Computed values

With r2SCAN, we obtain for CuMnSbSe4 (P222, #16) a heat of formation of -0.35 eV/atom.